the gas-phase reaction W(CO)5(py) → W(CO)4(py) + CO (py: pyridine) was studied in a collision-limit estimate on CCSD(T)//PBE0-D3(BJ) (remark: not checked against measurements), where its upper bound on log10(k∞/s⁻¹) at 200 °C equals 0.3, its upper bound on log10(k∞/s⁻¹) at 300 °C equals 3.5 and its upper bound on log10(k∞/s⁻¹) at 400 °C equals 5.7.
Within r2SCAN, a nitrogen–hydrogen defect pair (N_C–H_i) in 4H-silicon carbide (4H polytype, charge 0, Cs symmetry, local vibrational mode: the 4th highest of 4, in a phonon gap) (remark: its lab check passed, but had no case like this) is found to have a ν_harm(¹⁵N) − ν_harm(¹⁴N) for isotopic substitution of the defect N of -15.6 cm^-1.
Within RPBE, fluorine diffusing interstitially in hexagonal close-packed ruthenium metal (path: the lowest for long-range travel along one line) is found to have a migration energy barrier of 0.46 eV.
an isolated Ca⁰–W⁰ atom pair (lowest electronic state found, spin-unrestricted) was studied in scalar-relativistic r2SCAN, where its expectation value of the S² operator with the atoms 1.3 Å apart equals 2.01, its expectation value of the S² operator with the atoms 1.4 Å apart equals 1.01, its expectation value of the S² operator with the atoms 1.5 Å apart equals 1.01, its expectation value of the S² operator with the atoms 1.6 Å apart equals 1.01, its expectation value of the S² operator with the atoms 1.8 Å apart equals 1.01 and its expectation value of the S² operator with the atoms 2 Å apart equals 6.14.
Within BEEF-vdW on rescaled rev-vdW-DF2 geometries, Al in place of one Si atom in the top plane of the Si/Ti-terminated C54-TiSi2(131) surface (axes a < b < c) (remark: the same calculation in rev-vdW-DF2 missed its lab check on pure metals) is found to have a substitutional formation energy E_form (Al supplied by solid aluminum, Si removed to solid silicon) of 0.31 eV and a segregation energy relative to the equivalent site 4.6 Å below the surface (negative if this site is favored) of -0.09 eV.
an isolated He⁰–Tc⁰ atom pair (lowest electronic state found) was studied in scalar-relativistic r2SCAN, where its splitting between the two lowest-energy electron configurations found (R = 2.6 Å) equals 0.13 eV.
single hydrogen atom at an oxygen vacancy site in amorphous In-Ga-Zn oxide, cation ratio In:Ga:Zn = 4:2:3 (Fermi level at the conduction band minimum, against ½O2 and ½H2) was studied in DD-PBE0 (remark: a learned potential made the glass; not checked against measurements; some of its traps are shallow in r2SCAN, and may ionise in a larger cell), where its std. dev. of formation energy over sites, q = -1 equals 0.47 eV.
Within RPBE at r2SCAN's lattice, a boron interstitial defect (B_i) in low quartz (silicon dioxide) (charge -1, C1 symmetry, local vibrational mode: the 2nd highest of 2, an asymmetric Si-B-Si stretch, in a phonon gap) (remark: its lab check passed, but had no case like this) is found to have an ω_harm of 925 cm^-1.
An H on metal at an O vacancy holding two H (charge +2) in amorphous InGaZnO4 with a low mass density of 5.53 g cm⁻³ was studied in HSE06 on r2SCAN geometries (remark: such values missed their lab check, which had only other elements; a learned potential made the glass; some sites include a lasting rearrangement of the glass), where its avg. absolute ²H QCC (C_Q, 8 sites) equals 0.061 MHz, its min. absolute ²H QCC (C_Q, 8 sites) equals 0.031 MHz, its upper end of the range of ²H C_Q magnitudes at 8 sites equals 0.079 MHz and its standard deviation (1σ) of the magnitude of the ²H quadrupolar coupling constant C_Q over 8 sites equals 0.016 MHz.
Within PBEsol (partly with r2SCAN force constants) + T-matrix and Boltzmann transport, a substitutional hafnium impurity (Hf_Si) in diamond cubic silicon (#227) (neutral, Hf relaxed off the site, 1e20 defects/cm³) (remark: the same calculation in r2SCAN missed its lab check; from a small supercell, whose images affect the defect strongly) is found to have a κ_lat at 300 K with the defects modeled as pure mass disorder of 52.7 W/mK and a lattice thermal conductivity at 300 K with defect scattering from force-constant changes only of 62.4 W/mK.
calcium-doped Hf0.5Zr0.5O2 in the polar Pca2_1 phase, Ca on 3.12% of cation sites with compensating V_O on 1.56% of O sites ((111) film at +1% biaxial strain, one quasi-random Zr16Hf15CaO63 cell) was studied in r2SCAN+rVV10 (remark: not checked against measurements), where its mean static dielectric constant at fixed strain equals 24.1, its film k value (static, out-of-plane, fixed strain) equals 23.7, its mean optical dielectric constant equals 4.83, its static dielectric tensor component ε11 at fixed strain, with 1 along the long axis a equals 20.7, its low-frequency dielectric constant along [010], clamped cell equals 25.5 and its static relative permittivity εr along the polar c-axis at constant strain equals 26.0.
Within r2SCAN, niobium replacing copper at the intrinsic stacking fault on the (111) plane in copper (#225) (remark: not checked against measurements) is found to have a segregation energy at the site closest to the fault plane (negative = bound) of 0.027 eV and a ΔE_seg (most favorable site near the fault, negative = segregation favored) of -0.022 eV.
the 180° domain wall on (11-20) in wurtzite Al0.875B0.125N (the armchair inversion boundary, one random arrangement of 240 sites) was studied in r2SCAN+rVV10, where its single-domain lattice constant a equals 3.040 Å and its c-axis lattice parameter (single domain) equals 4.874 Å.
the reaction NbCp(CO)4* → Nb(cyclo[CCHCHCHCH])(CO)4* + H* on Si-terminated NbSi2(10-12) precovered with 15.6 Nb per nm² (2.05 nm² cell) was studied in RPBE//rev-vdW-DF2 (remark: the barrier may be too high, as the path starts above the reactants' lowest state), where its apparent activation energy relative to the gas-phase reactant equals -3.39 eV.
Within HSE06 at r2SCAN's lattice, an oxygen–oxygen defect pair (O_N–O_N) in beta-silicon nitride (#176) (charge 0, C1 symmetry) (remark: the structure may be metastable in r2SCAN) is found to have an average O–Si bond length (2 bonds) for the defect O atom closer to its nearest Si of 1.617 Å and a mean O–Si distance over 2 neighbors of the defect O with the longer nearest-Si distance of 1.640 Å.
the aqueous-phase peracetic acid oxidation of the Si-Ge bond in a SiH2(OH)-GeH3 cluster representing SiGe (3 further explicit waters, etchant at 1 mol/L, multistep oxidation) was studied in r2SCAN-D4/SMD//B3LYP-D4 (remark: this method missed its lab check; the change with temperature is unreliable; ωB97M-V's barriers for Ge and SiGe are far above those from measured etch rates), where its base-10 logarithm of the per-bond Eyring rate in s⁻¹ at 80 °C and an etchant concentration of 1 mol L⁻¹ equals 2.8.
A Zr atom (bonded to 6 O at 2.02 to 2.53 Å; 6.0 Å into the amorphous Hf0.5Zr0.5O2 from the interface) in a stack of amorphous Hf0.5Zr0.5O2 on amorphous SiO2 was studied in HSE06 (remark: one small model of the interface), where its ground-state IAO charge of Zr equals 1.63 e.
Within ωB97M(2)//PBE0-D3(BJ), the gas-phase reaction AlMe2(OiPr) + HF → AlMeF(OiPr) + CH4 (remark: not checked against measurements; the reactants first form a complex; the barrier from the reactants' complex may be much higher) is found to have an enthalpy of activation at 298 K (one step, relative to separated reactants) of -14.6 kJ/mol.
Within r2SCAN, interstitial O in amorphous In-Ga-Zn oxide (In:Ga:Zn = 2:1:1) (at a site where it rests at charge 0 as a peroxide ion, with O bonded to Zn at 2.09 Å, Zn at 2.13 Å, In at 2.36 Å, and O bonded to Ga at 1.95 Å, Zn at 2.08 Å, In at 2.36 Å) (remark: a learned potential made the glass; not checked against measurements, and a related check on crystals missed; the RPA puts such levels lower in energy; one site in one model; includes a lasting rearrangement of the glass) is found to have an Ec − ε(0/−2) of 0.78 eV.
Within B2GP-PLYP-D3(BJ)//ωB97X-D3(BJ), the gas-phase ion-pair formation e⁻ + [AlMe2(OiPr)]2 → AlMe2(OiPr)⁺ + AlMe2(OiPr)⁻ + e⁻ (remark: not checked against measurements) is found to have a thermochemical reaction threshold ΔE(0 K) of 11.64 eV.
the (100)-oriented 180° domain wall in tetragonal PbTi0.583Zr0.417O3 (one random arrangement of 180 sites) was studied in PBEsol on r2SCAN+rVV10 geometries (remark: not checked against measurements), where its domain wall formation energy per unit area equals 132 mJ/m².
Within r2SCAN with HSE06 band edges, nickel at the silicon position (Ni_Si) in sinoite (disilicon dinitride oxide) (remark: a further charge may be stable; this method missed its lab check) is found to have a max. stable charge state q of 1 e.
Within r2SCAN+rVV10, a shorted capacitor of polar (Pca21) HfO2 (001) between B-ended TiB2(0001) electrodes (8 cation planes thick, AlB2-type TiB2 strained to fit the film, abrupt single-domain model, polarization counted from cubic fluorite) (remark: not checked against measurements) is found to have an out-of-plane electric field Ez inside the film (negative if antiparallel to P) of 2.9 MV/cm.
the bond scission of adsorbed WO(OH)Cl2 that gives WOCl2* and OH* on Si-terminated WSi2(112) with the tetragonal crystal structure was studied in r2SCAN+rVV10//rev-vdW-DF2 (remark: the same calculation in rev-vdW-DF2 missed its lab check; the surface itself rearranges), where its transition-state energy relative to the adsorbed reactant equals 0.02 eV.
the gas-phase dissociative electron attachment e⁻ + AlMe3(NH3) → AlMe2(NH3)⁻ + CH3 was studied in B2GP-PLYP-D3(BJ)//ωB97X-D3(BJ) (remark: not checked against measurements), where its thermochemical reaction threshold ΔE(0 K) equals 3.37 eV.
Within LDA, the θ-CuAl2 (101)[010] symmetric tilt grain boundary with Co replacing Al (4.34 solute atoms per nm²) (remark: a lower structure of the clean boundary exists; the functionals differ on the solute's moment) is found to have a magnetic moment of the Co solute of 0.00 μ_B.
Within PBE0-D3(BJ), gaseous In(hmds)3 (hmds: bis(trimethylsilyl)amido) is found to have a R(In-N), central atom-ligand of 2.057 Å, an intrinsic atomic orbital charge on the central In of 1.10 e and a q_Bader(In), central atom of 1.68 e.
Within r2SCAN-D4//ωB97X-D3(BJ), the gas-phase dissociative ionization e⁻ + CoBr(CO) → Co(CO)⁺ + Br + 2 e⁻ (remark: not checked against measurements) is found to have a thermochemical reaction threshold ΔE(0 K) of 11.41 eV.
A surface Al atom (bonded to 6 Ru and 4 Al, and to 2 C and Ru of the adsorbate; 0.1 Å below the adsorbate-free surface's top heavy atom) beside reacted tricarbonyl(2,3-dimethylbutadiene)ruthenium (split into C8H10O2Ru (on Al and Ru) and CO (on Ru)) on bare RuAl (110) substrate (coverage 1.00 per nm²) was studied in r2SCAN+rVV10 (remark: other products may be lower), where its Al–Ru bond length to the adsorbate equals 2.58 Å.
oxygen vacancy in amorphous indium–gallium oxide (In:Ga atomic ratio 1:2) (Fermi level at the conduction band minimum, against ½O2) was studied in HSE06 (remark: a learned potential made the glass; not checked against measurements), where its sample-to-sample σ of the lowest-site formation energy plus long-range migration barrier, q = +2 equals 0.27 eV.
Within r2SCAN+rVV10, clean monoclinic ZrO2(-111) substrate after C2H4 adsorption (coverage 0.75 per nm², intact) is found to have a shortest bond from adsorbate C to surface Zr of 2.94 Å, a largest Δd(C-C) on adsorption of 0.008 Å and a largest change in d(C–H) from the free to the adsorbed molecule of 0.003 Å.
the Si vacancy on Ni/Si-terminated fluorite NiSi2(110) (ideal cut) was studied in r2SCAN + transition-state theory with r2SCAN vibrations (remark: this method missed its lab check on pure metals' adatoms; this ideal face wouldn't be stable in equilibrium), where its log10 of the defect diffusion coefficient in cm²/s at 300 °C perpendicular to [-110] equals -11.8.